Relaxed structures from a DFT study of these cases:
- an As vacancy with added Cl near the interface of Al2O3 on As-terminated In0.5Ga0.5As(001)
- an As vacancy near the interface of Al2O3 on As-terminated In0.5Ga0.5As(001)

They can include metastable forms and reference structures, such as a clean host or a free molecule. Learned potentials proposed many of the starting structures, and made any amorphous part.

A periodic cell (Al58As55ClGa24H4In24O81, charge +1, net moment 1 μB), relaxed in r2SCAN:
247
Lattice="11.849 0 0 0 11.7451 0 -0.5169 -0.4714 31.2563" pbc="T T T"
As 0.907 0.752 0.229
As 4.149 4.746 0.237
As 7.945 2.08 0.251
As 8.114 7.773 0.258
As 10.681 4.917 0.42
H 5.262 5.77 0.398
As 0.708 6.577 0.519
As 9.6 9.733 0.64
As 3.46 9.386 0.655
In 11.815 2.806 1.548
In 5.794 8.764 1.555
Ga 2.648 11.514 1.604
In 5.731 2.982 1.705
Ga 8.529 0.043 1.755
Ga 2.639 5.774 1.926
Ga 9.012 6 1.868
In 11.697 8.679 1.899
As 4.1 1.357 3.016
As 10.091 1.449 3.101
As 7.399 4.473 3.113
As 4.196 7.253 3.197
As 7.248 10.226 3.207
As 1.417 4.168 3.294
As 1.403 10.198 3.318
As 10.139 7.349 3.521
In 5.659 -0.019 4.637
Ga 8.7 2.894 4.572
In 11.598 -0.041 4.665
Ga 2.849 2.791 4.672
In 5.73 5.781 4.693
Ga 2.817 8.706 4.682
In 11.726 5.705 4.771
Ga 8.654 8.824 4.76
As 1.416 1.386 6.133
As 7.321 1.435 6.07
As 4.128 10.229 6.148
As 4.161 4.279 6.153
As 10.021 4.304 6.157
As 1.452 7.257 6.162
As 7.286 7.308 6.158
As 10.036 10.269 6.184
Ga 2.76 -0.065 7.608
Ga 8.674 -0.002 7.586
In 5.758 2.851 7.622
In 11.672 2.871 7.608
Ga 2.794 5.779 7.589
Ga 8.672 5.837 7.584
In 11.662 8.749 7.584
In 5.721 8.782 7.645
As 4.133 1.402 9.088
As 10.046 1.423 9.068
As 1.403 4.373 9.078
As 7.306 4.384 9.066
As 4.121 7.258 9.058
As 10.034 7.309 9.055
As 1.389 10.236 9.066
As 7.341 10.274 9.076
In 11.657 -0.026 10.537
Ga 2.768 2.898 10.522
Ga 8.686 2.92 10.483
In 11.627 5.851 10.522
Ga 2.751 8.734 10.476
Ga 8.695 8.8 10.538
In 5.762 -0.024 10.566
In 5.689 5.814 10.561
As 4.184 10.136 11.917
As 1.377 1.487 11.996
As 7.339 1.52 12.011
As 10.024 4.357 11.965
As 7.292 7.323 11.981
As 1.329 7.371 11.982
As 10.073 10.273 12.035
As 4.104 4.34 12.056
Ga 2.832 -0.081 13.23
Ga 8.75 0.088 13.44
Ga 8.629 5.814 13.379
Ga 2.646 5.852 13.382
In 11.602 2.963 13.499
In 5.734 8.745 13.538
In 5.755 2.924 13.574
In -0.205 8.83 13.564
As 4.094 1.296 14.799
As 7.365 10.389 14.836
As 4.001 7.229 14.881
As 9.946 7.245 14.863
As 1.526 10.39 14.864
As 1.306 4.497 14.972
As 7.314 4.501 15.039
As 10.114 1.47 15.084
Ga 2.518 2.671 16.16
Ga 8.698 8.875 16.234
In 0.577 0.694 16.299
Ga 2.911 8.917 16.307
In 5.626 -0.131 16.392
Ga 8.708 3.014 16.438
In 5.442 5.741 16.487
In 11.488 5.91 16.5
As 10.819 9.934 17.301
As 4.415 3.483 17.548
As 6.61 7.965 17.495
As 0.72 8.156 17.464
H 8.468 0.399 17.729
As 7.348 1.427 17.753
As 4.763 9.596 17.898
As 10.052 4.487 18.238
Cl 2.052 11.399 18.59
H 0.875 8.073 18.97
Al 3.039 3.904 19.366
O 1.439 4.598 19.741
O 9.719 11.35 19.726
Al -0.109 3.649 19.835
O 6.939 5.854 19.807
O 0.069 1.829 19.873
Al 6.964 7.787 19.896
Al 8.699 5.664 19.974
Al 1.615 0.947 20.243
Al 7.469 1.718 20.194
O 6.996 9.547 20.204
O 4.571 0.28 20.384
O 2.793 2.347 20.357
O 8.85 7.445 20.373
Al 10.432 0.961 20.469
O 9.172 2.254 20.491
O 3.86 5.092 20.507
Al 8.389 10.603 20.505
Al 5.681 10.748 20.638
O 6.071 2.741 20.699
Al 4.482 1.895 20.786
Al 5.513 5.687 20.84
O 7.193 0.114 20.908
Al 2.168 5.782 21.01
O 5.483 7.453 21.06
O 2.667 7.459 21.389
O 1.181 -0.028 21.588
O 11.213 3.746 21.566
O 8.8 4.896 21.598
O 0.406 6.326 21.578
Al 9.879 8.186 21.682
O -0.269 8.846 21.84
O 9.155 9.808 21.888
Al 9.369 3.241 22.001
Al 4.18 8.25 22.009
O 4.777 9.962 22.026
O 10.507 0.686 22.262
O 6.27 5.074 22.373
Al 1.115 7.787 22.376
O 4.348 2.657 22.468
Al 6.168 3.28 22.453
O 2.036 4.758 22.499
Al 0.666 10.342 22.465
O 7.799 2.501 22.609
Al 0.214 4.918 22.611
Al 7.952 5.825 22.918
Al 2.762 3.276 22.975
O 9.298 7.104 22.99
O 1.966 9.325 23.04
Al 9.731 10.791 23.231
Al -0.386 1.78 23.308
O 1.264 2.47 23.37
Al 4.8 10.928 23.58
O 5.896 0.723 23.703
O 10.129 2.93 23.659
O 4.13 7.656 23.717
O 11.386 10.636 23.859
O 8.477 -0.023 24.015
Al 7.487 1.437 24
O 3.557 0.474 24.147
O 1.257 7.233 24.077
O 7.105 6.988 24.225
O 6.111 3.113 24.294
O -0.383 5.107 24.298
O 8.331 4.779 24.377
O 6.144 9.988 24.387
Al 4.666 1.877 24.487
O 9.046 9.383 24.531
Al 8.812 7.66 24.628
Al 2.607 8.501 24.571
O 3.281 3.273 24.705
Al 5.418 7.136 24.796
Al 9.983 4.223 24.889
O 3.777 9.916 24.855
O -0.003 1.302 24.982
Al 7.726 10.408 24.984
Al 6.7 4.574 25.118
Al 1.495 2.316 25.275
O 5.141 5.437 25.294
Al 0.821 6.038 25.316
Al -0.138 -0.366 25.425
Al 3.03 -0.355 25.693
O 7.898 1.621 25.8
Al 3.645 4.594 25.885
O 1.366 10.683 25.944
O 2.473 5.835 25.951
O 9.577 6.908 25.958
Al 5.33 9.805 26.005
O 2.472 1.247 26.311
O 4.962 1.914 26.289
O 0.957 3.616 26.279
O 5.348 8.046 26.322
O 2.248 8.375 26.326
O 9.872 3.396 26.444
O 10.317 -0.008 26.497
Al 9.52 1.612 26.615
O 7.117 10.22 26.615
Al 6.574 2.273 26.791
O 6.832 4.036 26.765
O 0.298 6.664 26.89
O 4.424 11.061 26.892
Al 10.59 7.496 27.245
O 11.15 9.201 27.257
Al 1.146 9.495 27.349
O 3.524 3.805 27.495
Al 2.136 6.919 27.492
Al 3.502 1.986 27.575
Al 1.097 3.614 28.016
Al 10.627 10.766 28.008
Al 5.211 7.569 28.058
O 3.842 6.468 28.242
Al 9.696 3.662 28.3
Al 7.696 9.97 28.28
O 9.38 1.888 28.38
O 6.908 1.962 28.448
Al 6.765 4.799 28.363
O 6.597 6.535 28.437
O 8.422 8.418 28.36
O 0.467 11.074 28.383
O 1.857 2.087 28.638
O 11.347 4.055 28.714
O 1.675 5.255 28.719
O 1.775 8.389 28.669
O 9.053 11.07 28.736
Al 4.755 11.167 28.665
O 8.473 4.866 28.767
O 10.348 6.714 28.84
O 4.7 9.106 28.792
O 4.463 1.287 28.927
Al 3.625 4.851 29.014
O 6.55 11.116 29.04
Al 8.45 6.821 29.106
Al 8.008 0.757 29.238
O 5.437 4.048 29.235
O 2.97 10.993 29.177
Al 1.547 0.412 29.361
Al -0.106 5.682 29.402
Al 3.053 9.233 29.592
Al 5.682 2.307 29.722
H 9.521 9.456 30.471

A periodic cell (Al58As55ClGa24H4In24O81, charge +1, net moment 1 μB), relaxed in r2SCAN:
247
Lattice="11.849 0 0 0 11.7451 0 -0.5169 -0.4714 31.2563" pbc="T T T"
As 0.912 0.743 0.23
As 7.952 2.075 0.249
As 4.148 4.734 0.23
As 8.117 7.761 0.258
As 10.671 4.889 0.418
H 5.261 5.757 0.401
As 0.696 6.553 0.517
As 3.464 9.374 0.649
As 9.603 9.72 0.64
In 11.813 2.788 1.555
In 5.796 8.75 1.555
Ga 2.65 11.498 1.605
In 5.732 2.966 1.7
Ga 8.531 0.028 1.753
Ga 2.637 5.756 1.92
Ga 9.012 5.979 1.869
In 11.696 8.656 1.898
As 4.105 1.339 3.015
As 10.092 1.425 3.106
As 7.399 4.452 3.114
As 4.196 7.232 3.192
As 7.254 10.206 3.209
As 1.422 4.15 3.295
As 1.403 10.175 3.316
As 10.141 7.327 3.522
In 5.662 -0.041 4.636
Ga 8.702 2.87 4.573
Ga 2.855 2.771 4.672
In 5.728 5.758 4.692
Ga 2.819 8.683 4.679
In 11.596 11.671 4.668
In 11.728 5.682 4.773
Ga 8.656 8.798 4.765
As 1.422 1.356 6.124
As 7.327 1.407 6.073
As 4.134 10.201 6.146
As 4.171 4.254 6.161
As 10.027 4.275 6.158
As 1.459 7.23 6.163
As 7.29 7.278 6.16
As 10.04 10.235 6.197
Ga 2.766 -0.091 7.601
Ga 8.672 -0.035 7.594
In 5.772 2.824 7.631
In 11.677 2.832 7.601
Ga 2.802 5.757 7.594
Ga 8.677 5.805 7.587
In 11.67 8.712 7.595
In 5.725 8.752 7.644
As 4.146 1.365 9.085
As 10.051 1.389 9.069
As 1.414 4.33 9.066
As 7.327 4.35 9.082
As 4.131 7.235 9.069
As 10.041 7.266 9.066
As 1.402 10.207 9.065
As 7.337 10.239 9.086
In 11.65 -0.077 10.53
Ga 2.79 2.869 10.511
Ga 8.706 2.881 10.505
In 11.624 5.776 10.517
Ga 2.767 8.723 10.489
Ga 8.696 8.761 10.541
In 5.754 -0.066 10.584
In 5.701 5.782 10.564
As 1.349 7.303 11.939
As 1.389 1.44 11.966
As 7.335 1.484 12.02
As 10.07 4.274 12.013
As 7.304 7.281 11.989
As 4.172 10.127 11.975
As 10.077 10.227 12.04
As 4.124 4.295 12.057
Ga 2.812 -0.06 13.28
Ga 8.733 0.042 13.434
Ga 2.669 5.816 13.366
Ga 8.655 5.76 13.371
In -0.14 2.888 13.54
In -0.193 8.718 13.508
In 5.744 2.873 13.606
In 5.759 8.72 13.553
As 1.503 10.296 14.827
As 4.058 1.294 14.879
As 4.02 7.191 14.873
As 9.948 7.195 14.856
As 7.403 10.345 14.874
As 1.366 4.457 14.997
As 7.336 4.461 15.031
As 10.104 1.465 15.082
Ga 2.707 2.825 16.305
Ga 8.733 8.805 16.283
Ga 2.888 8.855 16.295
In 11.494 11.347 16.323
In 5.628 -0.162 16.387
Ga 8.683 2.996 16.502
In 5.528 5.786 16.493
In 11.494 5.834 16.463
As 0.759 7.996 17.493
As 6.602 7.995 17.51
As 4.612 3.597 17.641
H 8.442 0.36 17.732
As 7.328 1.392 17.776
As 10.628 9.466 17.914
As 4.716 9.595 17.882
Cl 1.944 -0.007 18.219
As 10.028 4.5 18.242
H 1.06 7.731 18.955
Al 3.041 3.935 19.336
O 9.628 -0.272 19.735
O 1.436 4.628 19.728
Al -0.116 3.69 19.837
O 6.911 5.878 19.807
O 0.045 1.882 19.864
Al 6.943 7.816 19.908
Al 8.666 5.687 19.972
Al 1.598 0.972 20.11
Al 7.464 1.727 20.216
O 6.969 9.582 20.203
O 4.53 0.289 20.331
O 2.788 2.364 20.294
O 8.81 7.463 20.383
Al 10.422 1.029 20.483
O 9.151 2.311 20.507
O 3.838 5.112 20.522
Al 8.356 10.645 20.519
Al 5.654 10.779 20.647
O 6.057 2.743 20.703
Al 4.461 1.905 20.763
Al 5.488 5.712 20.839
O 7.149 0.138 20.953
Al 2.156 5.795 21.013
O 5.465 7.48 21.065
O 1.182 -0.108 21.378
O 2.655 7.474 21.394
O 11.196 3.783 21.573
O 8.777 4.934 21.601
O 0.395 6.352 21.573
Al 9.871 8.212 21.66
O -0.279 8.863 21.833
O 9.159 9.841 21.874
Al 9.347 3.289 22.01
Al 4.16 8.276 22.01
O 4.757 9.991 22.029
O 10.53 0.737 22.265
Al 6.143 3.299 22.446
O 6.247 5.096 22.372
Al 1.105 7.812 22.372
Al 0.671 10.366 22.4
O 4.319 2.663 22.451
O 2.002 4.761 22.502
O 7.782 2.533 22.617
Al 0.189 4.96 22.612
Al 7.927 5.867 22.915
Al 2.741 3.283 22.974
O 9.298 7.133 22.981
O 1.96 9.356 23.028
Al 9.74 10.81 23.226
Al 11.431 1.838 23.337
O 1.262 2.441 23.376
Al 4.794 10.947 23.585
O 5.886 0.74 23.708
O 10.103 2.983 23.669
O 4.119 7.68 23.717
O 11.411 10.688 23.823
O 8.479 0 23.998
Al 7.478 1.454 23.992
O 3.546 0.489 24.147
O 1.248 7.262 24.074
O 7.099 7.045 24.203
O 6.083 3.132 24.288
O -0.395 5.138 24.305
O 8.303 4.82 24.379
O 6.145 10.009 24.384
Al 4.653 1.893 24.487
O 9.062 9.415 24.523
Al 8.816 7.69 24.615
Al 2.597 8.529 24.564
O 3.271 3.291 24.702
Al 5.415 7.163 24.788
Al 9.958 4.279 24.901
O 3.775 9.934 24.856
O -0.049 1.351 25.016
Al 7.73 10.432 24.975
Al 6.68 4.58 25.116
Al 1.485 2.331 25.284
O 5.137 5.463 25.29
Al 0.817 6.066 25.315
Al -0.143 -0.34 25.409
Al 3.026 -0.34 25.693
O 7.896 1.639 25.791
Al 3.638 4.615 25.879
O 2.468 5.857 25.947
O 9.578 6.925 25.944
O 1.357 10.704 25.935
Al 5.334 9.824 26.003
O 2.466 1.261 26.313
O 4.958 1.925 26.288
O 0.959 3.637 26.283
O 5.348 8.066 26.32
O 2.24 8.396 26.321
O 9.859 3.427 26.443
O 10.302 -0.009 26.482
Al 9.53 1.632 26.595
O 7.125 10.236 26.608
Al 6.572 2.28 26.789
O 6.82 4.045 26.762
O 0.294 6.681 26.893
O 4.423 11.076 26.891
Al 10.582 7.511 27.243
O 11.146 9.213 27.257
Al 1.14 9.513 27.343
O 3.524 3.821 27.489
Al 2.134 6.94 27.488
Al 3.502 2.001 27.574
Al 1.096 3.628 28.018
Al 10.625 10.781 27.998
Al 5.209 7.584 28.054
O 3.839 6.484 28.239
Al 9.694 3.673 28.299
Al 7.699 9.98 28.273
O 9.385 1.895 28.364
O 6.911 1.975 28.447
Al 6.761 4.81 28.359
O 6.593 6.547 28.432
O 8.421 8.424 28.352
O 0.464 11.093 28.375
O 1.858 2.101 28.639
O 11.345 4.067 28.713
O 1.675 5.268 28.718
O 1.772 8.407 28.664
O 9.055 11.077 28.737
Al 4.755 11.179 28.663
O 8.469 4.876 28.764
O 10.344 6.722 28.837
O 4.699 9.12 28.789
O 4.464 1.3 28.925
Al 3.623 4.865 29.01
O 6.551 11.126 29.031
Al 8.446 6.829 29.104
Al 8.012 0.766 29.23
O 5.436 4.059 29.235
O 2.97 11.006 29.178
Al 1.546 0.423 29.359
Al -0.104 5.696 29.393
Al 3.053 9.245 29.59
Al 5.683 2.319 29.722
H 9.524 9.443 30.471

A periodic cell (Al58As55ClGa24H4In24O81), relaxed in r2SCAN:
247
Lattice="11.849 0 0 0 11.7451 0 -0.5169 -0.4714 31.2563" pbc="T T T"
As 0.926 0.737 0.207
As 7.947 2.067 0.234
As 4.135 4.712 0.205
As 8.114 7.741 0.252
As 10.641 4.832 0.398
H 5.24 5.738 0.404
As 0.663 6.498 0.487
As 3.457 9.351 0.628
As 9.594 9.704 0.638
In 11.796 2.75 1.556
In 5.78 8.72 1.552
Ga 2.637 11.468 1.596
Ga 8.512 0.005 1.744
In 5.714 2.942 1.677
Ga 2.613 5.715 1.898
Ga 8.998 5.941 1.855
In 11.687 8.609 1.877
As 4.092 1.308 3.009
As 10.073 1.387 3.111
As 7.377 4.418 3.113
As 4.17 7.194 3.184
As 7.238 10.175 3.208
As 1.403 4.116 3.293
As 1.381 10.137 3.305
As 10.126 7.289 3.511
Ga 8.676 2.832 4.577
In 5.637 11.665 4.636
Ga 2.832 2.728 4.672
In 5.699 5.718 4.691
Ga 2.792 8.642 4.676
In 11.569 11.62 4.674
In 11.704 5.642 4.772
Ga 8.634 8.752 4.762
As 1.399 1.307 6.129
As 7.301 1.363 6.079
As 4.108 10.158 6.147
As 4.147 4.209 6.168
As 10.005 4.234 6.163
As 1.433 7.186 6.168
As 7.266 7.233 6.164
As 10.012 10.181 6.207
Ga 8.637 -0.089 7.604
In 5.742 2.773 7.644
In 11.654 2.787 7.609
Ga 2.771 5.706 7.605
Ga 8.652 5.757 7.601
In 11.639 8.652 7.614
Ga 2.734 11.596 7.617
In 5.7 8.709 7.652
As 4.112 1.312 9.1
As 10.031 1.328 9.064
As 1.381 4.285 9.088
As 7.305 4.293 9.093
As 4.101 7.188 9.073
As 10.012 7.207 9.094
As 1.375 10.139 9.085
As 7.299 10.194 9.111
In 11.611 -0.145 10.547
Ga 2.748 2.807 10.533
Ga 8.691 2.812 10.508
Ga 2.731 8.643 10.525
In 5.698 -0.125 10.623
In 5.677 5.74 10.565
In 11.593 5.72 10.568
Ga 8.669 8.716 10.569
As 1.345 1.373 11.988
As 7.338 1.402 12.023
As 10.054 4.173 12.037
As 7.27 7.229 12.001
As 1.302 7.253 12.004
As 4.101 10.074 12.012
As 4.098 4.246 12.053
As 10.048 10.171 12.073
Ga 2.677 -0.174 13.35
Ga 2.647 5.748 13.393
Ga 8.635 5.684 13.355
Ga 8.736 -0.005 13.506
In 11.609 2.705 13.61
In 5.791 2.853 13.554
In -0.192 8.744 13.605
In 5.71 8.668 13.568
As 4.13 1.198 14.788
As 9.947 7.104 14.808
As 3.946 7.167 14.888
As 7.375 10.262 14.883
As 1.3 4.333 15.011
As 7.31 4.439 15.044
As 1.332 10.383 15.024
As 10.102 1.274 15.221
Ga 3.078 2.985 16.01
Ga 8.69 8.666 16.255
Ga 2.799 8.869 16.284
In 5.633 -0.223 16.424
Ga 8.678 2.922 16.47
In 5.505 5.813 16.499
In 11.451 5.783 16.501
In 11.544 11.445 17.006
As 0.681 7.931 17.532
As 6.519 7.989 17.526
As 4.63 3.654 17.68
H 8.378 0.333 17.751
As 7.279 1.381 17.792
As 10.42 9.204 17.939
As 4.62 9.568 17.884
Cl 2.73 1.013 18.242
As 10.003 4.452 18.257
H 0.974 7.593 18.98
Al 0.931 0.395 19.312
Al 3.099 3.975 19.46
O 9.614 -0.23 19.701
O 1.455 4.643 19.706
O -0.025 1.876 19.781
Al -0.076 3.669 19.827
O 6.901 5.877 19.801
Al 6.942 7.834 19.911
Al 8.653 5.681 19.97
Al 7.449 1.741 20.233
O 6.975 9.614 20.168
O 4.625 0.327 20.385
O 8.761 7.456 20.408
Al 10.375 1.07 20.483
O 9.12 2.352 20.495
O 3.866 5.277 20.483
Al 8.379 10.656 20.491
O 6.082 2.802 20.718
Al 5.708 10.808 20.705
O 2.968 2.747 20.76
O 0.866 11.301 20.837
Al 4.512 1.914 20.869
Al 5.514 5.758 20.871
O 7.2 0.151 21.002
Al 2.163 5.85 21.007
O 5.508 7.522 21.104
O 2.647 7.531 21.393
O 11.227 3.764 21.563
O 8.792 4.946 21.606
O 0.417 6.341 21.572
Al 9.836 8.214 21.654
O -0.325 8.795 21.834
O 9.164 9.863 21.859
Al 9.362 3.3 22.009
Al 4.165 8.305 22.008
O 4.774 10.011 22.041
O 10.531 0.794 22.247
Al 0.597 10.331 22.228
O 6.273 5.124 22.398
Al 1.091 7.815 22.378
Al 6.21 3.327 22.481
O 2.064 4.793 22.489
O 7.815 2.526 22.628
O 4.503 2.589 22.611
Al 2.77 3.193 22.601
Al 0.256 4.931 22.601
Al 7.951 5.886 22.921
O 9.282 7.157 22.991
O 1.91 9.414 22.986
O 1.297 2.448 23.246
Al 9.738 10.836 23.215
Al 11.462 1.895 23.283
Al 4.814 10.964 23.597
O 10.125 3.014 23.664
O 4.107 7.711 23.711
O 11.432 10.733 23.738
O 5.928 0.708 23.817
O 8.495 0.025 24.006
Al 7.494 1.488 24.034
O 3.551 0.503 24.109
O 1.255 7.298 24.08
O 7.099 7.039 24.241
O 6.196 3.138 24.343
O -0.36 5.156 24.282
Al 4.654 1.938 24.436
O 8.348 4.854 24.383
O 6.15 9.962 24.367
Al 2.576 8.583 24.535
O 9.065 9.438 24.516
O 3.249 3.292 24.621
Al 8.811 7.714 24.625
Al 5.398 7.177 24.782
O 3.777 9.959 24.841
O 0.032 1.405 24.945
Al 9.997 4.302 24.889
Al 7.72 10.452 24.949
Al 6.718 4.64 25.119
Al 1.589 2.404 25.162
Al -0.095 -0.278 25.322
O 5.139 5.466 25.26
Al 0.857 6.059 25.301
Al 3.032 -0.301 25.661
O 7.933 1.652 25.821
Al 3.626 4.601 25.797
O 2.514 5.9 25.932
O 9.589 6.956 25.95
O 1.366 10.73 25.902
Al 5.333 9.831 25.99
O 1.006 3.684 26.211
O 2.477 1.297 26.274
O 4.963 1.968 26.266
O 5.339 8.076 26.32
O 2.249 8.435 26.301
O 10.372 0.048 26.44
O 9.893 3.456 26.437
Al 9.563 1.665 26.592
O 7.123 10.252 26.587
Al 6.582 2.331 26.754
O 6.851 4.096 26.764
O 0.324 6.687 26.884
O 4.427 11.097 26.872
Al 10.621 7.531 27.223
O 11.164 9.234 27.24
Al 1.155 9.548 27.317
O 3.527 3.849 27.45
Al 3.521 2.028 27.525
Al 2.173 6.978 27.456
Al 10.653 10.818 27.946
Al 1.126 3.649 27.952
Al 5.229 7.61 28.054
Al 7.711 10.015 28.247
Al 9.716 3.706 28.29
O 3.855 6.522 28.252
O 9.408 1.929 28.363
O 6.922 2.022 28.423
Al 6.778 4.837 28.36
O 6.612 6.573 28.43
O 8.416 8.46 28.372
O 0.49 11.112 28.356
O 1.867 2.123 28.606
O 1.791 8.437 28.642
Al 4.77 11.21 28.638
O -0.472 4.097 28.672
O 1.703 5.285 28.691
O 9.076 11.116 28.679
O 8.49 4.908 28.763
O 10.368 6.752 28.82
O 4.722 9.152 28.785
O 4.471 1.328 28.895
Al 3.631 4.885 28.969
O 6.569 11.168 29.005
Al 8.464 6.854 29.087
Al 8.027 0.804 29.19
O 5.44 4.09 29.223
O 2.993 11.033 29.181
Al 1.566 0.452 29.331
Al -0.057 5.726 29.331
Al 3.07 9.27 29.573
Al 5.688 2.343 29.691
H 9.496 9.446 30.466

A periodic cell (Al58As55ClGa24H4In24O81), relaxed in r2SCAN:
247
Lattice="11.849 0 0 0 11.7451 0 -0.5169 -0.4714 31.2563" pbc="T T T"
As 0.916 0.765 0.248
As 7.932 2.107 0.211
As 4.15 4.753 0.22
As 8.122 7.783 0.271
As 10.673 4.918 0.417
H 5.253 5.789 0.372
As 0.702 6.57 0.488
As 9.606 9.753 0.63
As 3.474 9.403 0.665
In 11.817 2.82 1.548
In 5.811 8.772 1.548
Ga 2.662 11.531 1.61
Ga 8.524 0.065 1.725
In 5.743 3.002 1.664
Ga 2.64 5.783 1.9
Ga 9.025 6.01 1.878
In 11.718 8.683 1.861
As 4.123 1.379 3.009
As 10.086 1.456 3.092
As 7.403 4.478 3.11
As 4.201 7.256 3.185
As 7.262 10.241 3.202
As 1.429 4.182 3.29
As 1.407 10.199 3.31
As 10.163 7.372 3.514
In 5.671 -0.007 4.627
In 11.595 -0.044 4.648
Ga 8.706 2.9 4.564
Ga 2.865 2.803 4.661
In 5.735 5.786 4.683
Ga 2.826 8.709 4.669
In 11.739 5.718 4.762
Ga 8.669 8.835 4.753
As 1.427 1.384 6.11
As 7.335 1.438 6.072
As 10.038 4.308 6.148
As 7.302 7.309 6.148
As 4.142 10.232 6.137
As 4.179 4.283 6.159
As 1.471 7.258 6.161
As 10.049 10.269 6.194
Ga 2.77 -0.063 7.589
Ga 8.682 -0.001 7.59
In 5.781 2.855 7.627
In 11.691 2.866 7.589
Ga 2.814 5.786 7.592
Ga 8.691 5.839 7.575
In 11.681 8.742 7.586
In 5.74 8.785 7.632
As 4.148 1.395 9.075
As 10.068 1.423 9.061
As 1.421 4.365 9.066
As 7.342 4.383 9.071
As 4.148 7.266 9.061
As 10.053 7.297 9.06
As 1.414 10.233 9.062
As 7.351 10.268 9.083
In 11.655 -0.054 10.526
Ga 2.799 2.902 10.504
Ga 8.726 2.92 10.493
In 11.634 5.814 10.523
Ga 2.782 8.747 10.484
Ga 8.715 8.793 10.541
In 5.753 -0.041 10.569
In 5.728 5.823 10.557
As 1.356 7.347 11.947
As 1.394 1.472 11.954
As 7.354 1.505 11.983
As 4.144 4.334 12.038
As 10.073 4.319 12.015
As 7.328 7.316 11.992
As 4.189 10.144 11.969
As 10.092 10.25 12.047
Ga 2.808 -0.046 13.251
Ga 8.73 0.067 13.428
Ga 8.677 5.814 13.401
Ga 2.7 5.867 13.35
In -0.164 2.892 13.53
In -0.169 8.768 13.55
In 5.812 2.928 13.556
In 5.782 8.745 13.565
As 4.144 1.298 14.783
As 1.354 4.512 14.932
As 4.042 7.219 14.877
As 9.988 7.227 14.899
As 1.53 10.358 14.855
As 7.419 10.365 14.884
As 10.068 1.474 15.049
As 7.345 4.505 15.041
Ga 2.899 2.974 16.041
Ga 2.905 8.884 16.3
Ga 8.79 8.873 16.329
In 11.571 -0.246 16.365
In 5.65 -0.132 16.405
Ga 8.7 3.033 16.505
In 5.521 5.799 16.53
In 11.52 5.849 16.531
Cl 1.32 1.804 17.353
As 0.812 8.035 17.498
As 6.613 8.012 17.521
As 4.56 3.591 17.65
H 8.423 0.411 17.704
As 7.309 1.44 17.764
As 4.717 9.621 17.885
As 10.727 9.57 17.959
As 10.076 4.427 18.237
H 1.157 7.803 18.953
Al 3.08 3.951 19.463
O 9.469 11.374 19.628
O 1.438 4.585 19.73
Al -0.047 3.513 19.828
O 6.915 5.864 19.809
Al 6.936 7.785 19.934
O -0.029 1.678 19.985
Al 8.68 5.642 19.966
Al 7.41 1.706 20.227
O 6.885 9.551 20.203
Al 1.284 0.308 20.288
O 4.536 0.325 20.253
Al 10.262 0.911 20.418
O 3.87 5.255 20.439
O 8.807 7.428 20.387
O 9.099 2.261 20.451
Al 8.261 10.592 20.54
Al 5.581 10.768 20.631
O 2.924 2.67 20.74
O 6.058 2.77 20.715
Al 4.495 1.883 20.858
Al 5.513 5.711 20.875
O 7.085 0.114 20.964
Al 2.154 5.832 21.024
O 5.487 7.472 21.131
O 2.61 7.526 21.395
O 11.196 3.737 21.487
O 8.802 4.83 21.552
O 0.435 6.216 21.688
Al 9.793 8.171 21.725
O -0.356 8.791 21.907
O 9.056 9.786 21.891
Al 9.42 3.182 21.991
Al 4.13 8.267 22.026
O 4.689 10.005 22.023
O 0.934 0.253 22.105
O 10.293 0.555 22.191
O 6.294 5.057 22.383
Al 1.047 7.741 22.422
Al 6.218 3.262 22.497
O 2.247 4.84 22.504
O 7.815 2.439 22.613
O 4.492 2.543 22.603
Al 2.796 3.202 22.648
Al 0.553 10.315 22.56
Al 0.391 4.654 22.656
Al 8.004 5.704 22.895
Al -0.186 1.538 23.032
O 9.15 7.09 23.009
O 1.889 9.339 23.069
O 1.135 2.795 23.203
Al 9.646 10.833 23.19
O 10.244 2.761 23.58
Al 4.763 10.926 23.61
O 4.078 7.668 23.733
O 5.896 0.676 23.828
O 11.235 10.555 23.921
Al 7.482 1.427 24.047
O 8.414 -0.076 24.081
O 3.521 0.479 24.134
O 1.199 7.276 24.146
O 8.439 4.675 24.316
O -0.35 5.047 24.288
O 6.193 3.136 24.352
O 7.038 6.7 24.447
O 6.068 9.892 24.371
Al 4.64 1.903 24.453
O 3.198 3.216 24.616
Al 2.544 8.52 24.594
O 8.909 9.27 24.564
O 0.253 1.188 24.734
Al 8.727 7.56 24.699
Al 10.074 4.055 24.794
Al 5.301 7.071 24.842
O 3.72 9.925 24.87
Al 7.638 10.338 24.973
Al 6.736 4.728 25.072
Al 1.546 2.362 25.164
O 5.032 5.372 25.281
Al 0.77 6.027 25.326
Al -0.118 -0.351 25.383
Al 2.985 -0.327 25.686
O 7.898 1.629 25.829
Al 3.549 4.531 25.812
O 2.423 5.818 25.963
O 9.539 6.888 26.032
Al 5.255 9.781 26.007
O 1.344 10.663 25.965
O 2.443 1.263 26.307
O 4.925 1.975 26.275
O 0.932 3.574 26.252
O 5.274 8.023 26.34
O 9.903 3.368 26.418
O 2.242 8.374 26.361
O 10.416 0.11 26.493
Al 9.491 1.63 26.639
O 7.028 10.198 26.613
Al 6.55 2.384 26.702
O 6.864 4.14 26.726
O 0.274 6.662 26.928
O 4.383 11.073 26.891
Al 10.575 7.519 27.26
O 11.126 9.225 27.259
Al 1.128 9.494 27.366
Al 3.483 1.989 27.546
O 3.455 3.804 27.474
Al 2.127 6.915 27.489
Al 1.091 3.601 27.983
Al 10.628 10.81 27.976
Al 5.186 7.58 28.079
Al 9.688 3.701 28.257
Al 6.76 4.837 28.339
O 3.82 6.484 28.268
Al 7.661 9.999 28.256
O 9.349 1.935 28.398
O 6.873 2.019 28.375
O 8.396 8.459 28.401
O 0.457 11.066 28.421
O 6.585 6.569 28.463
O 1.832 2.086 28.649
O 9.024 11.122 28.645
O 11.337 4.082 28.684
O 1.668 5.25 28.713
O 1.754 8.393 28.695
Al 4.736 11.193 28.652
O 8.468 4.897 28.765
O 4.691 9.124 28.804
O 4.438 1.306 28.915
O 10.335 6.752 28.867
Al 3.602 4.851 28.977
O 6.534 11.162 29.028
Al 8.439 6.846 29.102
Al 7.969 0.807 29.17
O 5.413 4.078 29.191
O 2.964 11.007 29.202
Al -0.095 5.71 29.341
Al 1.539 0.422 29.362
Al 3.042 9.245 29.596
Al 5.667 2.338 29.658
H 9.495 9.479 30.451
